First-principles data

We ran TASK on r2SCAN geometries on β-Ga2O3 (space group C2/m) doped with 9.5×10²⁰ cm⁻³ Sn substituting for 2.5% of the Ga (neutral dopant in a periodic supercell, site coordinated by 6 O, undoped r2SCAN lattice parameters, without SOC) (remark: not checked against measurements) and found that its Fermi velocity relative to that of the undoped band, corrected for supercell zone folding is 0.99, its spectral weight retained by the unfolded band at EF is 94 %, its relative Sn weight in the band's Fermi-surface states is 5.8 % and its percentage contribution of the replaced atom to the undoped band at the Fermi level is 1.3 %. When F-43m SiGe containing 2.2×10²⁰ cm⁻³ of Ga_Si defects (0.926% of Si sites) (ordered-alloy model without spin-orbit coupling, periodic arrangement of neutral dopant atoms, undoped bulk r2SCAN cell dimensions) is calculated with LAK on r2SCAN geometries (remark: not checked against measurements), the Fermi velocity relative to that of the undoped band, corrected for supercell zone folding is 0.98, the spectral weight retained by the unfolded band at EF is 92 %, the relative Ga weight in the band's Fermi-surface states is 2.2 % and the percentage contribution of the replaced atom to the undoped band at the Fermi level is 0.4 %. We ran HSE06 on r2SCAN geometries on Tl-doped In2O3 (Ia-3, 6.25% of In sites substituted, 1.9×10²¹ cm⁻³) (charge-neutral periodic doping, site bonded to 6 oxygen atoms, cell fixed to the undoped r2SCAN lattice, dopant site symmetry 2, no spin-orbit interaction) (remark: not checked against measurements; another form is close in energy, and other methods may prefer it) and found that its conduction electron group velocity as a fraction of the undoped band's at the filling level for one electron per dopant atom, corrected for folding by the dopant superlattice is 0.98, its Bloch character of the unfolded conduction band at the filling level for one electron per dopant atom is 89 %, its Tl contribution to the conduction band at the energy reached by filling it with one electron per dopant is 14 % and its host CB weight on the substitution site before doping (at EF for one electron per dopant) is 3.2 %. When InGaZnO4 (R3m) with Si on 11.1% of the Zn sites (1.4×10²¹ cm⁻³) (crystal with Ga and Zn in separate layers, periodic array of neutral dopants, at the undoped r2SCAN lattice, no spin-orbit coupling) is calculated with HSE06 on r2SCAN geometries (remark: not checked against measurements), the Fermi velocity relative to that of the undoped band, corrected for supercell zone folding is 1.02, the spectral weight retained by the unfolded band at EF is 95 %, the relative Si weight in the band's Fermi-surface states is 0.6 % and the percentage contribution of the replaced atom to the undoped band at the Fermi level is 1.2 %. We ran TASK on r2SCAN geometries on β-Ga2O3 (C2/m) with Ta on 1.67% of the Ga sites (6.3×10²⁰ cm⁻³) (periodic array of neutral dopants, site beside 6 O, at the undoped r2SCAN lattice, no spin-orbit coupling) (remark: not checked against measurements) and found that its Fermi velocity relative to that of the undoped band, corrected for supercell zone folding is 0.96, its spectral weight retained by the unfolded band at EF is 96 %, its relative Ta weight in the band's Fermi-surface states is 2.5 % and its percentage contribution of the replaced atom to the undoped band at the Fermi level is 0.9 %. When SnO2 (P42/mnm) with P on 6.25% of the Sn sites (1.7×10²¹ cm⁻³) (periodic array of neutral dopants, at the undoped r2SCAN lattice, no spin-orbit coupling) is calculated with LAK on r2SCAN geometries (remark: not checked against measurements), the Fermi velocity relative to that of the undoped band, corrected for supercell zone folding is 1, the spectral weight retained by the unfolded band at EF is 93 %, the relative P weight in the band's Fermi-surface states is 3.7 % and the percentage contribution of the replaced atom to the undoped band at the Fermi level is 3.4 %. When SiGe (F-43m) with C on 0.926% of the Si sites (2.2×10²⁰ cm⁻³) (ordered alloy, periodic array of neutral dopants, at the undoped r2SCAN lattice, no spin-orbit coupling) is calculated with LAK on r2SCAN geometries (remark: not checked against measurements), the conduction electron group velocity as a fraction of the undoped band's at the filling level for one electron per dopant atom, corrected for folding by the dopant superlattice is 0.95, the Bloch character of the unfolded conduction band at the filling level for one electron per dopant atom is 90 %, the C contribution to the conduction band at the energy reached by filling it with one electron per dopant is 1.3 % and the host CB weight on the substitution site before doping (at EF for one electron per dopant) is 0.4 %. When Ge (Fd-3m) with Sn on 1.56% of the Ge sites (6.8×10²⁰ cm⁻³) (periodic array of neutral dopants, at the undoped r2SCAN lattice, no spin-orbit coupling, conduction band edge taken at L) is calculated with r2SCAN (remark: not checked against measurements), the conduction electron group velocity as a fraction of the undoped band's at the filling level for one electron per dopant atom, corrected for folding by the dopant superlattice is 1, the Bloch character of the unfolded conduction band at the filling level for one electron per dopant atom is 98 %, the Sn contribution to the conduction band at the energy reached by filling it with one electron per dopant is 0.8 % and the host CB weight on the substitution site before doping (at EF for one electron per dopant) is 1.6 %.